Formula; Case; Functional; Remark; Harmonic wavenumber [cm-1]; Harmonic wavenumber with D in place of H [cm-1]
Si(001)-2×1 surface without adsorbates; band of the scissor of BH2 bonded to Ge (one mode per cell) at the reacting site after the step BH3(g) → BH2* + H* (at neighbouring atoms of two dimers in one row (bare Si and bare Ge)), supercell cross-section 2.4 nm²; r²SCAN+rVV10; the product may have lower forms; 1112; 846